Calculated properties

GaSb (F-43m) at a substitutional Cd doping level of 5.5×10²⁰ cm⁻³ (Ga-site dopant fraction x = 3.12%) (periodic doping, neutral charge state, lattice vectors held at pristine r2SCAN+rVV10 values, SOC off) was studied in r2SCAN (remark: not checked against measurements), where its E_c(L) − E_CBM in the undoped host equals 0.194 eV, its doping-induced change in the conduction valley offset E_L − E_c equals -0.011 eV, its energy above the CBM of the electron valley 0.81 of the way from the zone center to X, without doping equals 0.557 eV and its Δ(E_valley − E_c), doped minus undoped, for the CB valley at 0.81 of Γ→X equals -0.010 eV.

GaP (F-43m) with O on 3.12% of the P sites (7.7×10²⁰ cm⁻³) (periodic array of neutral dopants, at the undoped r2SCAN lattice, no spin-orbit coupling) was studied in TASK on r2SCAN geometries (remark: not checked against measurements), where its E_c(L) − E_CBM in the undoped host equals 0.232 eV and its energy separation of the Γ valley from the lowest conduction band minimum in the undoped crystal equals 0.797 eV.